Calculated properties

ordered In$_{0.25}$Al$_{0.75}$As (P$\bar{4}$3m), Ta atom occupying an In lattice site ($\mathrm{Ta_{In}}$), atomically ordered alloy | DD-RSH-CAM | r$_{min}$(Ta–As), charge state q = -1: 2.54 Å | off-center distance of the Ta dopant, charge state -1: 0.06 Å